{"formula": "KPrSiS4", "sg": "P21", "xc": "r2SCAN+rVV10", "single-axis rms displacement u_rms (K, 298 K) [Å]": 0.160, "single-axis rms displacement u_rms (Pr, 298 K) [Å]": 0.109, "single-axis rms displacement u_rms (Si, 298 K) [Å]": 0.104, "single-axis rms displacement u_rms (S, 298 K) [Å]": 0.120}
{"formula": "Ge2O3F2", "sg": "P-1", "xc": "r2SCAN", "single-axis rms displacement u_rms (Ge, 298 K) [Å]": 0.057, "single-axis rms displacement u_rms (O, 298 K) [Å]": 0.067, "single-axis rms displacement u_rms (F, 298 K) [Å]": 0.077}